ordered Ga0.2Al0.8Sb (#119)
functional: DFT-HSE06
calculated smallest valence-to-conduction band gap at the same k-point: 1.522 eV
VRH shear modulus G: 33.43 GPa
isotropic Young's modulus in the Voigt–Reuss–Hill (VRH) scheme: 83.56 GPa
second-order elastic constant C11: 105.9 GPa
second-order elastic constant C12: 21.39 GPa
second-order elastic constant C13: 39.73 GPa
lab value: Ga0.2Al0.8Sb (alloy, F-43m): band gap = 1.49 eV (300 K, cast ingot, p-type 8.6e17 to 2.8e18 cm-3, optical)

Cu6S5Se (#21)
functional: DFT-r2SCAN
calculated band-gap energy: 0.00 eV

IrCuO4 (Cmmm)
functional: DFT (LDA)
average DOS within approximately ±0.2 eV of the Fermi level: 0.748 states/eV per atom
spin polarisation in the vicinity of the Fermi level: 14.54 %
largest single-site spin moment (m_max): 0.137 μB

CoNi3Mn2 (#156)
functional: MACE-MPA-0 (machine-learned potential)
softest optical mode frequency at q = 0 (negative if unstable): 69.37 1/cm

SrMnAs (#129), at 4.5 GPa
functional: DFT-HSE06
remark: doubtful: it relaxed to a cell whose proportions differ from the given one's by over 8%
compression modulus: 61 GPa

CuSbSeTe (#166)
functional: mTASK
remark: doubtful
mh* (harmonic average over directions): 0.497 mₑ

La2NiCu (#225)
functional: DFT-PBEsol
formation energy from the elements: -0.13 eV per atom

CdHg3Zn4S8 (P3m1)
functional: SevenNet-0 (machine-learned potential)
softest optical mode frequency at q = 0 (negative if unstable): 17.63 1/cm